First-principles data

AlB8 (space group C2/m)
functional: r²SCAN
ρ_calc: 2.64 g/cm3
decomposition energy ΔEd (compound minus competing phases): 7 meV per atom
cohesive energy of the solid: 5.94 eV atom⁻¹
electronic density of states at the Fermi level N(EF): 0.03 per eV per atom